First-principles data

Y3Au2Ga in P4/mmm, no. 123 | PBEsol | min. optical phonon freq. at Γ (imag. as negative): 47.50 1/cm
ordered LaGa0.5Al2.5 in Amm2, no. 38 | PBEsol | min. optical phonon freq. at Γ (imag. as negative): 103.6 1/cm